Calculated properties

| compound | space group | case | theory | remark | result |
|---|---|---|---|---|---|
| clean AlN(10-10) | - | reaction Si (adatom) + Al (top layer) → Si (top layer) + Al (adatom) (incorporation of an adatom), 1.23 nm² cell | r²SCAN+rVV10 | - | Bader charge of the Si atom (as an adatom) 0.39 e; Bader charge of the Si atom (in the top layer) 1.98 e |
| clean (110)-oriented NiAl surface | - | O atom (bonded to C, and to Al of the surface) of intact adsorbed acetic acid, surface coverage 1.08 nm⁻² | r²SCAN ΔSCF on r²SCAN+rVV10 geometries | not checked against measurements; at best metastable, as a reacted form is lower | chemical shift of the oxygen 1s binding energy relative to oxygen bonded to carbon in AcOH vapour, corrected by adding the work function of the adsorbate-free surface -0.59 eV; O 1s BE shift, initial-state part (adsorbate-free surface WF added, reference: O bonded to C in gas-phase AcOH) 2.38 eV; final-state relaxation contribution to the O 1s chemical shift from oxygen bonded to carbon in the free AcOH molecule, vacuum-referenced by adding the adsorbate-free surface's work function -2.97 eV |
| aqueous cleavage of the Si-O bond of Si(OSi(OH)3)2(OH)-OSi(OH)3 (a cluster model of SiO2) by HF with H3O⁺ | - | microsolvated by 3 additional H2O, c(preassociated etchant) = 1 mol/L, associative path | ωB97M-V/SMD//B3LYP-D4 | this method missed its lab check | activation free energy at 25 °C (largest rise from the reactants or any earlier minimum) 63.9 kJ/mol; log₁₀(k_TST/s⁻¹) per bond (25 °C, [preassociated etchant] = 1 M) 1.6 |
| Pca2₁ ZrO₂ with Ga on 3.12% and Ta on 3.12% of the cation sites | - | zero pressure, one Zr₃₀GaTaO₆₄ SQS | DFT-PBEsol | - | orientationally averaged static dielectric constant, clamped cell 26.9; static k value along the long a-axis at fixed strain 22.7; ε_22(0), electronic plus ionic, at fixed strain 29.6; static relative permittivity ε_r along the polar c-axis at constant strain 28.5 |
| surface reaction Mo(C₆H₆)₂_ads → Mo(C₆H₆)_ads + C₆H₆_ads on Mo(110) with a H precoverage of 11.4 × 10¹⁴ atoms/cm² | - | periodic surface cell of 1.75 square nanometres | harmonic transition-state theory on r²SCAN+rVV10//rev-vdW-DF2 | the same calculation in rev-vdW-DF2 missed its lab check on clean surfaces' barriers; any barrier to entering the layer is left out; DFT didn't follow the whole path; may be too fast, as any rise to the separated fragments isn't counted | decadic logarithm of the reactive sticking coefficient at 300 °C in the absence of blocking by the layer 0.0 |
| tetragonal (P42/nmc) HfO2 with Ti on 18.8% of the cation sites | - | stress-free, one quasi-random Hf26Ti6O64 cell | DFT-PBEsol | not checked against measurements; the tetragonal cell is distorted, and is tetragonal only on average | shortest pseudocubic lattice parameter 5.016 Å; intermediate pseudocubic lattice parameter 5.017 Å; long-axis lattice parameter of the pseudocubic cell 5.214 Å |
| Hf_Pt in PtSi(011) (Si-terminated, site depth 4.0 Å) | - | c > a > b cell setting | RPBE on rescaled rev-vdW-DF2 geometries | the same calculation in rev-vdW-DF2 missed its lab check on pure metals | E_f(Hf_Pt) with respect to solid Hf and Pt 0.77 eV |
| amorphous In-Ga-Zn oxide (In:Ga:Zn = 2:1:1) | - | In atom (bonded to 5 O; to 6 O without the defect; 3.61 Å from the defect) at interstitial H (charge -1; as H on metal; nearest metals Ga at 1.8 Å, In at 2.0 Å, Zn at 2.5 Å, In at 3.1 Å and Ga at 3.2 Å) | DFT-r2SCAN | not checked against measurements; a learned potential made the glass; usually not the lowest form at this charge; without the cell's charged background, about 0.2 eV higher per unit of positive charge; with the core hole its sign may differ | In 1s XPS binding energy shift (initial-state approximation) referenced to the mean of all In sites in the defect-free film 0.14 eV; change in the atom's initial-state In 1s binding energy on introducing the defect 0.23 eV |
| monoclinic ZrO2 | P21/c | C on O's site, charge +3, spin 1/2, on the O site with 3 Zr at a mean 2.09 Å, about C1 symmetry, nucleus: Zr with 7 O at 2.09 to 2.23 Å, 2.92 Å from the atom with the most spin | DD-PBE0 on HSE06 geometries | - | e²qQ/h (⁹¹Zr) 26.7 MHz; local spin population from Voronoi analysis 0.009 electrons |
| amorphous MgSiO3 | - | reaction Mg-O + H2O → Mg-OH + H-O of one molecule with one Mg-O bond, at one 1.91 Å bond picked for a low transition state, with the attacked Mg bonded to 5 O, and the leaving O to 1 Si and 2 Mg at angles of 88° and 170° to the bond | transition-state theory on r²SCAN+rVV10 | not checked against measurements; a learned potential made the glass; other bonds change too; may be several orders of magnitude too high; the search is unsure in glasses with a metal; the attacked bond doesn't fully break; no tunnelling or back reaction | log10 per-bond rate (s⁻¹, equilibrated with 1 bar of gas, 25 °C) 3.7 |
| Al2SbAs | P-4m2 | interstitial Mg, an ordered alloy | r²SCAN+rVV10 | a lower state may be missing | N_unpaired (q = +2) 0.0; N_unpaired (q = +1) 1; local magnetic moment on the Mg atom in charge state +1, within its PAW sphere 0.05 Bohr magnetons |
| fcc Rh(100) roughened by a compact island of about half a monolayer of its own atoms | - | slab supercell with a 116 Å² surface area per side | PBEsol + Boltzmann transport | the same calculation in r2SCAN missed its lab check | surface diffuseness 1 − p (0 = fully specular) 0.811; excess resistivity × film thickness per surface, thick-film limit 5.44 μΩ cm nm |